Simulation summary

According to r²SCAN, the point defect S_Se (site 1 of 2) in alpha-AuSe (1/12 substitution) has a density of states N(E) averaged over approximately EF ± 0.4 eV of 0.122 states/eV per atom.